Calculations on the reaction Si2H6(g) → SiH3* + SiH3* (dissociative adsorption) at two neighbouring top atoms (bare Si and bare Si) on otherwise H-terminated Si(111) (1.15 nm² slab cell) with r2SCAN+rVV10 yield a zero-point energy correction to the activation energy from the adsorbed state of -0.05 eV, a ZPE(TS) − ZPE(separated reactants) of -0.04 eV, a ZPE contribution to the adsorption energy of the precursor state before reaction of 0.01 eV and a ΔE_ZPE of the product state, referenced to the separated reactants of 0.05 eV.